FeCr₃As₄ (#10) / DFT (r2SCAN) / E_form: -0.30 eV atom⁻¹
Ca3Ni2Sn3 (Cmcm) / DFT (r2SCAN) / N(EF) with SOC: 0.68 per eV per atom
ErTb₂Tl₃Se₆ (#12) / r2SCAN+rVV10 (remark: 4f levels left out) / distance to the convex hull: 0.0 meV atom⁻¹ / volumetric mass density: 7.66 g cm⁻³ / spin-orbit-corrected formation energy per atom: -1.572 eV atom⁻¹
gadolinium scandium oxide (#194) / DFT (r2SCAN) / m* of holes parallel to the (001) plane: 3.3 m_0 / m*h,∥c: 1.2 m_0
HfRh₂Si (#63) / DFT (r2SCAN) / cell volume per atom: 15.1 Å³ per atom
Rb4Ba2SnP4 (Cc) / r2SCAN+rVV10 / E(VB) − E(VB−1): 0.03 eV
MnNa₄TeO₆ (#5) / r2SCAN+U / size of the spin moment per manganese atom with spin-orbit interaction included: 4.26 μB
Zn₂YLaGe₂ (#194) / DFT (r2SCAN) (remark: metallic, and in good metals electrons carry most of the heat) / κe (Wiedemann–Franz, 300 K): 20 W/m·K / bulk-to-shear modulus ratio: 1.39 / longitudinal sound velocity vL: 4.93 km s⁻¹ / shear wave velocity: 2.99 km s⁻¹ / average speed of sound: 3.31 km s⁻¹ / TD: 354 K / minimal lattice thermal conductivity (k_min): 0.78 W/m·K
Fe₂OF₃ (#74) / r2SCAN+U / width of the fully spin-polarized energy window below the VBM: 1.27 eV / E_CBM(opposite spin) − E_CBM: 2.56 eV
Y₈As₃PTe₃ (#166) / r2SCAN+rVV10 / Y 4d electron count per atom (filled states): 2.1 / As 4s electron count per atom (filled states): 1.5 / normalized first moment of the occupied As 4s projected density of states about EF: -11.37 eV / As 4p electron count per atom (filled states): 3.9 / normalized first moment of the occupied As 4p projected density of states about EF: -3.27 eV / P 3p electron count per atom (filled states): 4.0
Gd3ScO (Pm-3m) / DFT (r2SCAN) / absorption cross section per particle volume (C_abs/V) for a small sphere immersed in water, 400 to 700 nm: 23 μm²/μm³ / absorption cross section per particle volume (C_abs/V) for a small sphere immersed in water, 700 to 1350 nm: 6.2 μm²/μm³
ZrHf₂Sr₃As₆ (#12) / DFT (r2SCAN) / wavelength at the reflectance minimum: 440 nm / reflectivity at the dip: 26 %